Computed values

We ran r2SCAN on r2SCAN+rVV10 geometries on a surface Ru atom (bonded to O and 9 Ru, and to C of the adsorbate; 1.0 Å below the adsorbate-free surface's top heavy atom; one of 2 alike) beside intact adsorbed RuCpEt(CO)2 on Ru(0001)-(2×2) with 0.25 ML of O in hcp sites (coverage 0.99 × 10¹⁴ cm⁻²) (remark: at best metastable, as a reacted form is lower) and found that its Bader charge of Ru (ground state) is 0.26 e and its Bader charge of Ru (with the core hole, counting its charge) is -0.05 e. We ran r2SCAN on Ru_i in amorphous In2O3 (charge: +4, configurational average over supercells) (remark: a learned potential made the glass; charge or spin leaves the guest in some cells; an electronic state is unsure; a saddle is unconfirmed) and found that its Bader charge of Ru (at the transition state of migration) is 1.79 e, its net spin moment (at the transition state of migration) is 2 μB, its distance from Ru to its nearest atom (at the transition state of migration) is 1.81 Å and its strain energy of the glass (at the transition state of migration) is 10.12 eV. When a surface Ru atom (bonded to 6 Al and 4 Ru, and to O of the adsorbate; 0.1 Å above the adsorbate-free surface's top heavy atom; one of 2 alike) beside reacted W(CO)6 (split into C4O4W (on Al and Ru) and 2 × CO (on Ru)) on clean RuAl(110) surface (coverage 1.00 × 10¹⁴ cm⁻²) is calculated with r2SCAN on r2SCAN+rVV10 geometries (remark: other products may be lower), the Bader charge of Ru (ground state) is -1.51 e and the Bader charge of Ru (with the core hole, counting its charge) is -1.38 e.